Calculations on Mg on Hf's site next to Si on Hf's site in HfO2 [Pca21] (charge -3, spin 1/2, about C1 symmetry, nucleus: O with 3 Hf at 2.07 to 2.14 Å, 2.72 Å from the atom with the most spin) with DD-PBE0 on HSE06 geometries (remark: the electron may be partly the host's own) yield an isotropic ¹⁷O hyperfine constant A<sub>iso</sub> of -39.4 MHz, a ¹⁷O anisotropic hfi parameter (A∥ − a)/2 of -3.88 MHz, a ¹⁷O quadrupolar coupling constant C<sub>Q</sub> of -1.41 MHz and a Voronoi atomic spin population ρ of 0.045 electrons.
Calculations on a Ta<sub>Al</sub> center in α-Al<sub>2</sub>O<sub>3</sub> [R-3c, #167] (charge 0, spin 1, about C3 symmetry, nucleus: O with 4 Al at 1.86 to 2.00 Å, 3.22 Å from the atom with the most spin, mean of 3 alike) with DD-PBE0 on HSE06 geometries yield an isotropic ¹⁷O hyperfine constant A<sub>iso</sub> of -1.16 MHz, a ¹⁷O anisotropic hfi parameter (A∥ − a)/2 of -0.55 MHz, a ¹⁷O quadrupolar coupling constant C<sub>Q</sub> of 2.32 MHz and a Voronoi atomic spin population ρ of 0.011 electrons.
Calculations on a F<sub>O</sub>-F<sub>O</sub> pair in ZrHfO<sub>4</sub> [Pc, #7] (polar orthorhombic phase, Hf and Zr in alternate (001) planes, charge -1, spin 1/2, on the O site with 1 Hf and 2 Zr at a mean 2.11 Å and the O site with 1 Hf and 2 Zr at a mean 2.11 Å, about C1 symmetry, nucleus: O with 2 Hf at 2.12 to 2.23 Å and 2 Zr at 2.12 to 2.26 Å, 3.85 Å from the atom with the most spin) with r2SCAN on HSE06 geometries (remark: this charge is never the stable one; in a test radical the isotropic part was over 25% off the all-electron value) yield an isotropic ¹⁷O hyperfine constant A<sub>iso</sub> of -12.9 MHz and a ¹⁷O anisotropic hfi parameter (A∥ − a)/2 of -4.24 MHz.
Calculations on a S<sub>O</sub>-S<sub>O</sub> pair in α-quartz SiO<sub>2</sub> [P3<sub>2</sub>21, #154] (charge +1, spin 1/2, about C2 symmetry, nucleus: O with 2 Si at 1.61 to 1.62 Å, 3.38 Å from the atom with the most spin, mean of 2 alike) with DD-PBE0 on HSE06 geometries yield an isotropic ¹⁷O hyperfine constant A<sub>iso</sub> of -2.59 MHz, a ¹⁷O anisotropic hfi parameter (A∥ − a)/2 of -0.66 MHz, a ¹⁷O quadrupolar coupling constant C<sub>Q</sub> of -5.46 MHz and a Voronoi atomic spin population ρ of 0.006 electrons.
Calculations on a Be<sub>Ga</sub>-In<sub>Ga</sub> pair in β-Ga<sub>2</sub>O<sub>3</sub> (charge 0, spin 1/2, on the Ga site with 4 O at a mean 1.84 Å and the Ga site with 6 O at a mean 2.00 Å, about C1 symmetry, nucleus: O with 3 Ga at 1.85 to 1.94 Å, 2.77 Å from the atom with the most spin) with HSE06 yield an isotropic ¹⁷O hyperfine constant A<sub>iso</sub> of -3.54 MHz, a ¹⁷O anisotropic hfi parameter (A∥ − a)/2 of -3.93 MHz, a ¹⁷O quadrupolar coupling constant C<sub>Q</sub> of 6.91 MHz, an asymmetry parameter of the electric-field-gradient (EFG) tensor of 0.14, a Voronoi atomic spin population ρ of 0.019 electrons and a s-projected spin magnetization within the atom's PAW sphere of 0.001 electrons.
Calculations on a Sc<sub>Sn</sub> center in rutile SnO<sub>2</sub> [P4<sub>2</sub>/mnm, #136] (charge 0, spin 1/2, about Cs symmetry, nucleus: O with 2 Sn at 2.03 to 2.05 Å and 1 Sc at 2.09 Å, 2.95 Å from the atom with the most spin, mean of 2 alike) with PBEsol on HSE06 geometries yield an isotropic ¹⁷O hyperfine constant A<sub>iso</sub> of -2.45 MHz, a ¹⁷O anisotropic hfi parameter (A∥ − a)/2 of -6.80 MHz, a ¹⁷O quadrupolar coupling constant C<sub>Q</sub> of 4.36 MHz and a Voronoi atomic spin population ρ of 0.044 electrons.
Calculations on a Mn<sub>Ge</sub> center in rutile GeO<sub>2</sub> [P4<sub>2</sub>/mnm, #136] (charge 0, spin 3/2, about D2h symmetry, nucleus: O with 2 Ge at 1.87 to 1.91 Å and 1 Mn at 1.88 Å, 1.88 Å from the atom with the most spin, mean of 4 alike) with r2SCAN on HSE06 geometries (remark: in a test radical the isotropic part was over 25% off the all-electron value) yield an isotropic ¹⁷O hyperfine constant A<sub>iso</sub> of -1.16 MHz and a ¹⁷O anisotropic hfi parameter (A∥ − a)/2 of -3.14 MHz.
With PBEsol on HSE06 geometries, we obtain for an Al<sub>Zr</sub>-C<sub>O</sub> pair in monoclinic ZrO<sub>2</sub> (charge 0, spin 1/2, on the O site with 3 Zr at a mean 2.09 Å, about C1 symmetry, nucleus: O with 3 Zr at 2.10 to 2.19 Å, 2.76 Å from the atom with the most spin) (remark: this charge is never the stable one) an isotropic ¹⁷O hyperfine constant A<sub>iso</sub> of -11.5 MHz, a ¹⁷O anisotropic hfi parameter (A∥ − a)/2 of -5.98 MHz, a ¹⁷O quadrupolar coupling constant C<sub>Q</sub> of 0.34 MHz and a Voronoi atomic spin population ρ of 0.042 electrons.
Calculations on a Va<sub>O</sub>-Va<sub>O</sub> pair in ZnGaInO<sub>4</sub> [P2/m, #10] (Ga and Zn ordered in rows, charge +1, spin 1/2, on the O site with 3 In and 1 Zn at a mean 2.12 Å and the O site with 3 In and 1 Zn at a mean 2.12 Å, about C2h symmetry, nucleus: O with 2 Ga at 1.90 to 1.91 Å and 1 Zn at 1.95 Å, 3.21 Å from the atom with the most spin, mean of 2 alike) with PBEsol on HSE06 geometries (remark: this charge is never the stable one) yield an isotropic ¹⁷O hyperfine constant A<sub>iso</sub> of -27.8 MHz, a ¹⁷O anisotropic hfi parameter (A∥ − a)/2 of -1.95 MHz, a ¹⁷O quadrupolar coupling constant C<sub>Q</sub> of 5.40 MHz and a Voronoi atomic spin population ρ of 0.021 electrons.
Calculations on a N<sub>O</sub>-Va<sub>La</sub> pair in A-La<sub>2</sub>O<sub>3</sub> (charge -3, spin 1/2, on the O site with 6 La at a mean 2.73 Å, about C1 symmetry, nucleus: O with 3 La at 2.28 to 2.31 Å, 3.44 Å from the atom with the most spin, mean of 2 alike) with HSE06 yield an isotropic ¹⁷O hyperfine constant A<sub>iso</sub> of -1.99 MHz, a ¹⁷O anisotropic hfi parameter (A∥ − a)/2 of -1.48 MHz, a Voronoi atomic spin population ρ of 0.010 electrons and an integrated p spin density inside the atomic PAW sphere of 0.007 electrons.
With r2SCAN on HSE06 geometries, we obtain for Ge on Y's site next to Zr on Y's site in cubic Y2O3 [Ia-3] (charge +1, spin 1/2, on the Y site with 6 O at a mean 2.28 Å and the Y site with 6 O at a mean 2.28 Å, about C1 symmetry, nucleus: O with 1 Ge at 1.90 Å and 3 Y at 2.37 to 2.52 Å, 1.9 Å from the atom with the most spin) (remark: this charge is never the stable one; in a test radical the isotropic part was over 25% off the all-electron value) an isotropic ¹⁷O hyperfine constant A<sub>iso</sub> of -86.9 MHz and a ¹⁷O anisotropic hfi parameter (A∥ − a)/2 of -19.8 MHz.
With DD-PBE0 on HSE06 geometries, we obtain for Os on Mg's site in MgO [Fm-3m] (charge +1, spin 1/2, about D4h symmetry, nucleus: O with 6 Mg at 2.07 to 2.11 Å, 4.69 Å from the atom with the most spin, mean of 8 alike) an isotropic ¹⁷O hyperfine constant A<sub>iso</sub> of -0.50 MHz, a ¹⁷O anisotropic hfi parameter (A∥ − a)/2 of -0.25 MHz, a ¹⁷O quadrupolar coupling constant C<sub>Q</sub> of -0.12 MHz and a Voronoi atomic spin population ρ of 0.001 electrons.
With HSE06, we obtain for Al on Si's site next to N on O's site in ZrSiO4 [I41/amd] (charge +3, spin 1/2, about C1 symmetry, nucleus: O with 1 Si at 1.63 Å and 2 Zr at 2.12 to 2.34 Å, 2.86 Å from the atom with the most spin) an isotropic ¹⁷O hyperfine constant A<sub>iso</sub> of -3.90 MHz, a ¹⁷O anisotropic hfi parameter (A∥ − a)/2 of -1.82 MHz, a ¹⁷O quadrupolar coupling constant C<sub>Q</sub> of -2.99 MHz, an asymmetry parameter of the electric-field-gradient (EFG) tensor of 0.85, a Voronoi atomic spin population ρ of 0.010 electrons and a s-projected spin magnetization within the atom's PAW sphere of 0.001 electrons.
With DD-PBE0 on HSE06 geometries, we obtain for a Na<sub>Sr</sub>-Sc<sub>Ti</sub> pair in antiferrodistortive TiSrO<sub>3</sub> (charge -1, spin 1/2, about C1 symmetry, nucleus: O with 1 Ti at 1.88 Å, 1 Sc at 2.06 Å, 1 Na at 2.70 Å and 2 Sr at 2.70 to 2.87 Å, 2.53 Å from the atom with the most spin) (remark: this charge is never the stable one; some of the distortion may be the host's own) an isotropic ¹⁷O hyperfine constant A<sub>iso</sub> of -19.9 MHz, a ¹⁷O anisotropic hfi parameter (A∥ − a)/2 of -24.9 MHz, a ¹⁷O quadrupolar coupling constant C<sub>Q</sub> of -2.92 MHz and a Voronoi atomic spin population ρ of 0.155 electrons.
Calculations on a Ga<sub>In</sub>-N<sub>O</sub> pair in bixbyite In<sub>2</sub>O<sub>3</sub> [Ia-3, #206] (charge +2, spin 1/2, on the In site with 6 O at a mean 2.19 Å, about C1 symmetry, nucleus: O with 1 Ga at 2.05 Å and 3 In at 2.16 to 2.20 Å, 2.92 Å from the atom with the most spin) with DD-PBE0 on HSE06 geometries yield an isotropic ¹⁷O hyperfine constant A<sub>iso</sub> of -7.84 MHz, a ¹⁷O anisotropic hfi parameter (A∥ − a)/2 of -3.36 MHz, a ¹⁷O quadrupolar coupling constant C<sub>Q</sub> of -1.60 MHz and a Voronoi atomic spin population ρ of 0.019 electrons.